Simulation summary

* monoclinic V5O12 [P2_1/c, no. 14]: r2SCAN+U mean atomic volume 14.7 A^3/atom